Computed values

BCl2KO3Zn2 in R32, rhombohedral, (0001) plane strained biaxially by +1.5%
functional: LDA
lowest optical phonon at the zone centre (negative if imaginary): 43.11 cm⁻¹

BrCl3Sn in Pmn2_1, orthorhombic
functional: PET-OMat-S+D3(BJ) (machine-learned potential)
lowest optical phonon at the zone centre (negative if imaginary): 20.20 cm⁻¹

Cu2LaSi2Y in P-3m1, trigonal
functional: PET-MAD-S 1.6 (machine-learned potential)
lowest optical phonon at the zone centre (negative if imaginary): 87.94 cm⁻¹

AlBiCd2O6 in R3, rhombohedral
functional: MACE-MPA-0 (machine-learned potential)
lowest optical phonon at the zone centre (negative if imaginary): 88.65 cm⁻¹

Ag2BiGaO4 in P-3m1, trigonal
functional: PBEsol
lowest optical phonon at the zone centre (negative if imaginary): 24.37 cm⁻¹

As3CuTi2 in P-4m2, tetragonal
functional: PET-OMat-S (machine-learned potential)
lowest optical phonon at the zone centre (negative if imaginary): 77.40 cm⁻¹

AlPt6Ta in P4/mmm, tetragonal
functional: PBEsol
lowest optical phonon at the zone centre (negative if imaginary): 87.83 cm⁻¹

Si4C3Ge in Pmm2, at 6 GPa
functional: PBEsol
lowest optical phonon at the zone centre (negative if imaginary): 136.5 cm⁻¹